Computed values

a-InGaO (In:Ga = 2:1), O atom (bonded to 2 In and 1 Ga; to 3 In and 1 Ga without the defect; 2.29 Å from the defect) at an O vacancy (charge +2; the missing O was bonded to 2 In and 1 Ga; nearest metals Ga at 2.0 Å, In at 2.2 Å, In at 2.6 Å, In at 3.0 Å and Ga at 3.4 Å) by r²SCAN (remark: not checked against measurements; a learned potential made the glass; without the cell's charged background, about 0.2 eV higher per unit of positive charge; with the core hole its sign may differ) -> initial-state ΔBE(O 1s) vs. the O mean in the defect-free film -0.23 eV, initial-state ΔBE(O 1s) vs. the same atom without the defect 0.12 eV
a-InZnO (In:Zn = 5:1), O atom (bonded to 2 In and 1 Zn; 3.48 Å from the defect) at interstitial H (charge -1; as H on metal; nearest metals In at 1.8 Å, In at 2.3 Å, In at 2.5 Å, In at 3.1 Å and In at 3.1 Å) by r²SCAN (remark: not checked against measurements; a learned potential made the glass; usually not the lowest form at this charge; includes a lasting rearrangement of the glass; without the cell's charged background, about 0.2 eV higher per unit of positive charge; with the core hole its sign may differ) -> initial-state ΔBE(O 1s) vs. the O mean in the defect-free film -0.74 eV, initial-state ΔBE(O 1s) vs. the same atom without the defect -0.04 eV
amorphous 4:2:3 indium-gallium-zinc oxide, O atom (bonded to 2 In and 2 Zn; 2.43 Å from the defect) at an O vacancy holding one H (charge -1; as H on metal; the missing O was bonded to 3 In and 1 Zn; nearest metals In at 2.0 Å, In at 2.0 Å, Zn at 2.3 Å, In at 2.7 Å and Zn at 3.2 Å) by r²SCAN (remark: not checked against measurements; a learned potential made the glass; it may ionize in a larger cell; metals trap two of the electrons, and in HSE06 such forms are almost never as stable as charge +1; without the cell's charged background, about 0.2 eV higher per unit of positive charge; with the core hole its sign may differ) -> initial-state ΔBE(O 1s) vs. the O mean in the defect-free film -0.59 eV, initial-state ΔBE(O 1s) vs. the same atom without the defect -0.08 eV
a-GaZnO (Ga:Zn = 1:1), O atom (bonded to 1 Ga and 3 Zn; 3.33 Å from the defect) at interstitial H (charge +1; as a hydroxyl; nearest metals Zn at 2.4 Å, Zn at 2.5 Å, Zn at 2.5 Å, Ga at 3.0 Å and Zn at 3.0 Å) by r²SCAN (remark: not checked against measurements; a learned potential made the glass; without the cell's charged background, about 0.2 eV higher per unit of positive charge; with the core hole its sign may differ) -> initial-state ΔBE(O 1s) vs. the O mean in the defect-free film 0.49 eV, initial-state ΔBE(O 1s) vs. the same atom without the defect 0.33 eV
amorphous 1:3:2 indium-gallium-zinc oxide, O atom (bonded to 1 In and 2 Ga; 3.41 Å from the defect) at interstitial H (charge -1; as a hydroxyl; nearest metals Ga at 2.4 Å, Ga at 2.7 Å, Ga at 2.7 Å, In at 2.7 Å and In at 2.8 Å) by r²SCAN (remark: not checked against measurements; a learned potential made the glass; metals trap two of the electrons, and in HSE06 such forms are almost never as stable as charge +1; without the cell's charged background, about 0.2 eV higher per unit of positive charge; with the core hole its sign may differ) -> initial-state ΔBE(O 1s) vs. the O mean in the defect-free film -0.12 eV, initial-state ΔBE(O 1s) vs. the same atom without the defect -0.37 eV
a-InZnO (In:Zn = 1:5), O atom (bonded to 4 Zn; 3.38 Å from the defect) at interstitial H (charge -1; as H on metal; nearest metals Zn at 1.6 Å, Zn at 1.7 Å, Zn at 2.9 Å, Zn at 3.2 Å and Zn at 3.2 Å) by r²SCAN (remark: not checked against measurements; a learned potential made the glass; usually not the lowest form at this charge; includes a lasting rearrangement of the glass; without the cell's charged background, about 0.2 eV higher per unit of positive charge; with the core hole its sign may differ) -> initial-state ΔBE(O 1s) vs. the O mean in the defect-free film -0.15 eV, initial-state ΔBE(O 1s) vs. the same atom without the defect -0.08 eV
a-InGaO (In:Ga = 1:5), O atom (bonded to 3 Ga; 3.37 Å from the defect) at interstitial H (charge +1; as a hydroxyl; nearest metals Ga at 2.4 Å, Ga at 2.5 Å, Ga at 2.6 Å, Ga at 3.0 Å and Ga at 3.4 Å) by r²SCAN (remark: not checked against measurements; a learned potential made the glass; without the cell's charged background, about 0.2 eV higher per unit of positive charge; with the core hole its sign may differ) -> initial-state ΔBE(O 1s) vs. the O mean in the defect-free film -0.12 eV, initial-state ΔBE(O 1s) vs. the same atom without the defect -0.01 eV
a-GaZnO (Ga:Zn = 5:1), O atom (bonded to 3 Ga; 3.41 Å from the defect) at an O vacancy (charge +2; the missing O was bonded to 3 Ga; nearest metals Ga at 1.5 Å, Ga at 2.0 Å, Ga at 2.8 Å, Ga at 3.0 Å and Ga at 3.4 Å) by r²SCAN (remark: not checked against measurements; a learned potential made the glass; without the cell's charged background, about 0.2 eV higher per unit of positive charge; with the core hole its sign may differ) -> initial-state ΔBE(O 1s) vs. the O mean in the defect-free film -0.19 eV, initial-state ΔBE(O 1s) vs. the same atom without the defect 0.01 eV
a-GaZnO (Ga:Zn = 1:2), O atom (bonded to 2 Ga and 1 Zn; to 1 Ga and 2 Zn without the defect; 3.90 Å from the defect) at an O vacancy (charge +2; the missing O was bonded to 1 Ga and 2 Zn; nearest metals Zn at 1.9 Å, Ga at 2.2 Å, Zn at 2.6 Å, Ga at 3.2 Å and Ga at 3.9 Å) by r²SCAN (remark: not checked against measurements; a learned potential made the glass; includes a lasting rearrangement of the glass; without the cell's charged background, about 0.2 eV higher per unit of positive charge; with the core hole its sign may differ) -> initial-state ΔBE(O 1s) vs. the O mean in the defect-free film 0.60 eV, initial-state ΔBE(O 1s) vs. the same atom without the defect 0.74 eV
amorphous 4:1:1 indium-gallium-zinc oxide, O atom (bonded to 4 In; 2.46 Å from the defect) at interstitial H (charge -1; as a hydroxyl; nearest metals Ga at 2.4 Å, In at 2.7 Å, In at 2.7 Å, In at 2.9 Å and In at 3.1 Å) by r²SCAN (remark: not checked against measurements; a learned potential made the glass; metals trap two of the electrons, and in HSE06 such forms are almost never as stable as charge +1; includes a lasting rearrangement of the glass; without the cell's charged background, about 0.2 eV higher per unit of positive charge; with the core hole its sign may differ) -> initial-state ΔBE(O 1s) vs. the O mean in the defect-free film 0.47 eV, initial-state ΔBE(O 1s) vs. the same atom without the defect 0.38 eV
amorphous In-Ga-Zn oxide (In:Ga:Zn = 2:3:1), O atom (bonded to 2 Ga and 1 Zn; to 1 In, 2 Ga and 1 Zn without the defect; 2.82 Å from the defect) at interstitial H (charge -1; as H on metal; nearest metals Ga at 1.6 Å, In at 1.9 Å, Ga at 2.9 Å, In at 3.3 Å and Ga at 3.4 Å) by r²SCAN (remark: not checked against measurements; a learned potential made the glass; usually not the lowest form at this charge; includes a lasting rearrangement of the glass; without the cell's charged background, about 0.2 eV higher per unit of positive charge; with the core hole its sign may differ) -> initial-state ΔBE(O 1s) vs. the O mean in the defect-free film 0.11 eV, initial-state ΔBE(O 1s) vs. the same atom without the defect 0.26 eV
amorphous-phase Ga2O3, O atom (bonded to 3 Ga; 2.21 Å from the defect) at interstitial H (charge -1; as a hydroxyl; nearest metals Ga at 2.4 Å, Ga at 2.6 Å, Ga at 2.8 Å, Ga at 2.8 Å and Ga at 2.9 Å) by r²SCAN (remark: not checked against measurements; a learned potential made the glass; metals trap two of the electrons; without the cell's charged background, about 0.2 eV higher per unit of positive charge; with the core hole its sign may differ) -> initial-state ΔBE(O 1s) vs. the O mean in the defect-free film 0.49 eV, initial-state ΔBE(O 1s) vs. the same atom without the defect 0.07 eV
InGaZnO4 in a low-density amorphous state at 5.53 g/cm³, O atom (neighbours Ga at 1.84 Å (which has 4 O), Zn at 2.04 Å (5 O), In at 2.15 Å (5 O), In at 2.50 Å (5 O); 2.38 Å from the defect) at an O vacancy with one H 4.3 Å away (charge +1; as H on metal; the missing O was bonded to 3 Ga and 1 Zn; the metals nearest to the vacant site are Ga at 2.1 Å, Zn at 2.2 Å, Ga at 2.4 Å, Ga at 2.5 Å and Ga at 3.1 Å) by r²SCAN (remark: not checked against measurements; a learned potential made the glass; the structure isn't a minimum in HSE06; without the cell's charged background, about 0.2 eV higher per unit of positive charge; with the core hole its sign may differ) -> initial-state ΔBE(O 1s) vs. the O mean in the defect-free film 0.34 eV, initial-state ΔBE(O 1s) vs. the same atom without the defect 0.75 eV
a-InGaO (In:Ga = 1:1), O atom (bonded to 3 In; 2.38 Å from the defect) at interstitial H (charge +1; as a hydroxyl; nearest metals In at 2.5 Å, Ga at 2.7 Å, In at 2.7 Å, In at 2.8 Å and Ga at 2.9 Å) by r²SCAN (remark: not checked against measurements; a learned potential made the glass; without the cell's charged background, about 0.2 eV higher per unit of positive charge; with the core hole its sign may differ) -> initial-state ΔBE(O 1s) vs. the O mean in the defect-free film -1.07 eV, initial-state ΔBE(O 1s) vs. the same atom without the defect 0.13 eV
amorphous In-Ga-Zn oxide (In:Ga:Zn = 3:1:1), O atom (bonded to 1 In, 1 Ga and 2 Zn; 2.71 Å from the defect) at interstitial H (charge +1; as a hydroxyl; nearest metals Zn at 2.2 Å, In at 2.4 Å, In at 2.6 Å, Ga at 2.6 Å and In at 2.9 Å) by r²SCAN (remark: not checked against measurements; a learned potential made the glass; without the cell's charged background, about 0.2 eV higher per unit of positive charge; with the core hole its sign may differ) -> initial-state ΔBE(O 1s) vs. the O mean in the defect-free film 0.36 eV, initial-state ΔBE(O 1s) vs. the same atom without the defect 0.23 eV
a-InGaO (In:Ga = 3:1), O atom (bonded to 3 In and 1 Ga; 3.27 Å from the defect) at an O vacancy holding one H (charge -1; as H on metal; the missing O was bonded to 4 In; nearest metals In at 1.7 Å, In at 2.3 Å, In at 2.4 Å, In at 2.7 Å and In at 3.2 Å) by r²SCAN (remark: not checked against measurements; a learned potential made the glass; it may ionize in a larger cell; metals trap two of the electrons, and in HSE06 such forms are almost never as stable as charge +1; without the cell's charged background, about 0.2 eV higher per unit of positive charge; with the core hole its sign may differ) -> initial-state ΔBE(O 1s) vs. the O mean in the defect-free film -0.26 eV, initial-state ΔBE(O 1s) vs. the same atom without the defect -0.04 eV